DFT results

Crystal, System, Theory, Remark, Harmonic frequency ω [cm^-1]
α-cristobalite SiO2(101) with 4.9 single silanols per nm², "band of the bend of OH bonded to Si (the higher in wavenumber of 2 such; one mode per cell) at the reacting site after the step Ru(chd)(CO)3 → Ru(chd)(CO)2* + CO (chd = 1,3-cyclohexadiene), 1.6 nm² cell", r²SCAN+rVV10, such values missed their lab check in r2SCAN+rVV10; the product may have lower forms, 984